DFT results

PBEsol ΔSCF on r2SCAN+rVV10 geometries run on distorted cubic TaN(100) without adsorbates, surface Ta atom (bonded to 5 N, and to O of the adsorbate; 0.6 Å below the adsorbate-free surface's top heavy atom) beside intact adsorbed H2O2, coverage 0.65 per nm² (remark: its lab check passed, but had no case like this; the thin slab distorts; the surface is metastable, as it has a lower form; the slab is probably too thin, so it may be 0.4 eV off; its calibration, in a metal, may not carry over; at best metastable, as a reacted form is lower) finished: EB(Ta 4f7/2) (EF = 0, calibrated to one experimental line) = 23.71 eV
RPBE ΔSCF on r2SCAN+rVV10 geometries run on bare Ta(110), surface Ta atom (bonded to H and 10 Ta; level with the adsorbate-free surface's top heavy atom; one of 2 alike) beside reacted EtOH (split into C2H5O (on Ta) and H (on Ta)), coverage 0.81 per nm² (remark: other products may be lower) finished: EB(Ta 4f7/2) (EF = 0, calibrated to one experimental line) = 22.00 eV, Ta 4f7/2 core-level shift with respect to the substrate line = 0.44 eV
r2SCAN ΔSCF on r2SCAN+rVV10 geometries run on SiO₂(101) (α-cristobalite, single SiOH: 4.9 nm⁻²), Ta atom (in CH3Cl3Ta; bonded to C and 3 Cl, and to 2 O of the surface) of the adsorbed product of the step O-TaCl4* + AlMe3 → O-TaMeCl3* + AlMe2Cl (earlier: TaCl5 binds at O-H and loses Cl as HCl), coverage 0.61 per nm² (remark: its lab check passed, but had no case like this; its calibration, in a metal, may not carry over; the product may have lower forms; less sure for a transition metal in a compound) finished: Ta 4f7/2 BE (vs. E_vac of the adsorbate-free surface, one-point calibration to experiment) = 32.83 eV
PBEsol ΔSCF on r2SCAN+rVV10 geometries run on bare Ru(0001) slab, Ta atom (bonded to 5 N, and to 2 Ru of the surface) of intact adsorbed Ta(NMe2)5, coverage 0.99 per nm² (remark: its lab check passed, but had no case like this; its calibration, in a metal, may not carry over; at best metastable, as a reacted form is lower; less sure for a transition metal in a compound) finished: EB(Ta 4f7/2) (EF = 0, calibrated to one experimental line) = 23.94 eV